Computed values

HfTiS4, nanosheet, under an in-plane biaxial strain of +2% by GGA-PBEsol → valence band maximum below the vacuum level 6.27 eV
SnGeSe4 (C2) by PBE+D3(BJ) → average volume per atom 23.8 Å³ per atom
Fe7Pd (Cmmm), [100] axis strained uniaxially by +2% by GGA-PBEsol → calculated band gap 0.00 eV
PbSi4C5 (P3m1) by GGA-PBE → formation energy per atom 0.25 eV per atom
ScCu2InO4 (P2/m), +1% (001) biaxial strain, out-of-plane dimension fixed by SevenNet-0 (machine-learned potential) → strain energy 2.092 meV/atom, mean in-plane stress σ∥ (positive = tensile) 2.411 GPa
Cd2SeTe (P-4m2) by GGA-PBEsol → density 5.749 g/cc, nearest-neighbor distance averaged over all atoms 2.695 Å, a 4.458 Å, lattice parameter c 6.269 Å, shortest distance between cadmium and a neighbouring atom 2.664 Å
AlB6N7 (Fmm2), 4 GPa by GFN1-xTB (tight binding) → electron band mass 0.76 m0
SiC7 (P-43m), (001) plane strained biaxially by +1.6% by GGA-PBEsol → strain energy 8.301 meV/atom, mean in-plane stress σ∥ (positive = tensile) 12.35 GPa
BaHfS3 (P3m1) by GGA-PBEsol → average volume per atom 24.4 Å³ per atom
Ti5W3C4 (R3m) by GGA-PBEsol → a 3.014 Å, lattice parameter c 57.51 Å, density 9.238 g/cc, nearest-neighbor distance averaged over all atoms 2.093 Å, shortest Ti–X distance (X in the first shell) 2.067 Å, longest Ti–X distance (X = first-shell neighbor) 2.102 Å
CaMnF5 (C2/c) by PBE+U → a 9.122 Å, unit cell dimension b 6.447 Å, lattice parameter c 8.009 Å, lattice parameter β (conventional cell) 116.2 deg
MgCd2ZnO4 (P3m1) by GGA-PBEsol (remark: doubtful: the gap is so narrow that the bands may be crossed or inverted) → calculated band gap 0.09 eV